Computed values

## trigonal barium fluoride (space group P3̄m1, #164)
r2SCAN+rVV10 results
net magnetic moment μ: 0.00 Bohr magnetons per atom

## tetragonal lutetium oxychloride (space group P4/nmm, #129)
optB86b-vdW results
net magnetic moment μ: 0.00 Bohr magnetons per atom

## hexagonal Nb₅Ga₄ (space group P6₃/mcm, #193)
r²SCAN results
net magnetic moment μ: 0.00 Bohr magnetons per atom

## HgGa3 (space group Pm-3m)
r2SCAN+rVV10 results
net magnetic moment μ: 0.00 Bohr magnetons per atom

## CoRh(BO3)2 (space group R-3)
r²SCAN results
net magnetic moment μ: 0.00 Bohr magnetons per atom

## orthorhombic CsF₅ (space group Imm2, #44)
r²SCAN results
net magnetic moment μ: 0.00 Bohr magnetons per atom

## monoclinic NOClF₄ (space group Cm, #8)
r2SCAN+D4 results
net magnetic moment μ: 0.00 Bohr magnetons per atom

## tetragonal SrZnGeS₄ (space group I4̄, #82)
GGA-PBEsol results
net magnetic moment μ: 0.00 Bohr magnetons per atom

## ScOI (space group Pmmn)
r2SCAN+rVV10 results
net magnetic moment μ: 0.00 Bohr magnetons per atom

## trigonal ordered Mg₃.₅Hg₀.₅Ta₂O₉ (space group P3, #143)
r²SCAN results
net magnetic moment μ: 0.00 Bohr magnetons per atom

## CsCaBr3 (space group Pnma)
r2SCAN+rVV10 results
net magnetic moment μ: 0.00 Bohr magnetons per atom

## rhombohedral ThScPbBi (space group R3m, #160)
r²SCAN results
net magnetic moment μ: 0.00 Bohr magnetons per atom

## Li4Sr3Ge2Sb2 (space group Immm)
r2SCAN+rVV10 results
net magnetic moment μ: 0.00 Bohr magnetons per atom

## trigonal CsRbMoO₄ (space group P3m1, #156)
r²SCAN results
net magnetic moment μ: 0.00 Bohr magnetons per atom

## cubic LiLuTl₂ (space group F4̄3m, #216)
r²SCAN results
net magnetic moment μ: 0.00 Bohr magnetons per atom

## Cs3Ni2P2 (space group C2/m)
r2SCAN+rVV10 results
net magnetic moment μ: 0.00 Bohr magnetons per atom

## rhombohedral Sn₂Sb₃Te₂ (space group R3̄m, #166)
r²SCAN results
net magnetic moment μ: 0.00 Bohr magnetons per atom

## orthorhombic BaSbO₂I (space group Cmcm, #63)
r2SCAN+rVV10 results
net magnetic moment μ: 0.00 Bohr magnetons per atom

## trigonal BaHg₂Bi₂ (space group P3̄m1, #164)
r2SCAN+rVV10 results
net magnetic moment μ: 0.00 Bohr magnetons per atom

## trigonal BiSbI₆ (space group P312, #149)
r2SCAN+D4 results
net magnetic moment μ: 0.00 Bohr magnetons per atom

## tetragonal Sc₂PtAu (space group P4/mmm, #123)
r²SCAN results
net magnetic moment μ: 0.00 Bohr magnetons per atom

## Nb2O5 (space group P41212)
r²SCAN results
net magnetic moment μ: 0.00 Bohr magnetons per atom

## trigonal Pt₂Al₃ (space group P3̄m1, #164)
rev-vdW-DF2 results
net magnetic moment μ: 0.00 Bohr magnetons per atom

## orthorhombic GeSO₄ (space group Pnma, #62)
r2SCAN+rVV10 results
net magnetic moment μ: 0.00 Bohr magnetons per atom

## hexagonal Mg₃Ir (space group P6₃cm, #185)
r²SCAN results
net magnetic moment μ: 0.00 Bohr magnetons per atom

## tetragonal Li₂TbO₂ (space group I4/mmm, #139)
r²SCAN results
remark: 4f moments left out
net magnetic moment μ: 0.00 Bohr magnetons per atom

## Li2CrF4 (space group C2/m)
r2SCAN+U results
remark: the magnetic order is undecided
net magnetic moment μ: 0.57 Bohr magnetons per atom

## tetragonal Sr₂MnSi₂O₇ (space group P4̄2₁m, #113)
r²SCAN results
net magnetic moment μ: 0.00 Bohr magnetons per atom

## tetragonal Ca₄GeSeS₄ (space group I4, #79)
r²SCAN results
net magnetic moment μ: 0.00 Bohr magnetons per atom

## orthorhombic lithium zinc arsenide (space group Pnma, #62)
r²SCAN results
net magnetic moment μ: 0.00 Bohr magnetons per atom

## CaHgO2 (space group R-3m)
HSE results
net magnetic moment μ: 0.00 Bohr magnetons per atom

## orthorhombic Rb₃NbO₄ (space group Pmn2₁, #31)
r²SCAN results
net magnetic moment μ: 0.00 Bohr magnetons per atom